Computed values

alpha-PbCsCl3, on the r2SCAN+rVV10 structure
functional: QSGW with the vertex
theoretical band gap: 4.06 eV

BaV2O8Se [Pnma, #62]
functional: PBEsol
energy of formation: -2.20 eV/atom

GaSb-I
functional: MS2
longitudinal speed of sound: 4.14 km/s
transverse speed of sound: 2.43 km/s
Debye temperature: 260 K
expt.: longitudinal speed of sound = 4.26 km/s (298 K), transverse speed of sound = 2.52 km/s, Debye temperature = 269 K (cubic, 300 K)

PbFeO4B [Pnma, #62]
functional: HSE06, corrected for spin-orbit coupling
energy of formation: -1.83 eV/atom